First-principles data

compound, space group, theory, m_e* [m_e]
Sr2LaFe3O9, P-3m1, r2SCAN+U, 0.29